Simulation summary

compound  space group  theory  magnetic moment per atom [μB/atom]
PbScHf3Ta2Sb3S18  P321  DFT (r2SCAN)  0.00
Hf1 Nb2 Os2 Ta2 W12  R-3m, no. 166  DFT (r2SCAN)  0.00
Cu4 S16 Sc10 Se4 Tl5  P2/m, no. 10  r2SCAN+rVV10  0.00
Mg11Ni24VO36  Cmmm  r2SCAN+U  0.04
FeW4(N3)23NBr  P1  r2SCAN+rVV10  0.00
Ba1 Ni1 O2  P3121, no. 152  r2SCAN+U  0.50
Cs15AgCa16I16Br32  Cm  r2SCAN0  0.00
Al3 Bi1 Te6  P-31c, no. 163  DFT (r2SCAN)  0.00